Within hybrid DFT (HSE06), NiSiGe in P4/nmm (1 + 1 superlattice) is found to have a volume of 14.1 Å³ per atom.
Within hybrid DFT (HSE06), Ti4Ag in I4/mmm is found to have a volume of 17.2 Å³ per atom.
Within DFT (r2SCAN), BaSrCaSnO in Pmm2 (superlattice period 2 + 2) is found to have a volume of 27.8 Å³ per atom.
TaNbCo8Cu2 in P-4m2 (1 + 1 superlattice) was studied in MACE-MPA-0 (machine-learned potential), where its volume equals 12.1 Å³ per atom.
PdCd2Cu2Au2 in Pmm2 (superlattice period 1 + 1) was studied in PET-MAD-S 1.6 (machine-learned potential), where its volume equals 17.5 Å³ per atom.
Within TM, RbHTe in P2_1/m is found to have a volume of 32.8 Å³ per atom.
CsKNbVN4 in F-43m (superlattice period 1 + 1) was studied in DFT-PBEsol, where its volume equals 19.4 Å³ per atom.
Cs2NiRhS4 in P2/c (superlattice period 2 + 2) was studied in hybrid DFT (HSE06), where its volume equals 22.2 Å³ per atom.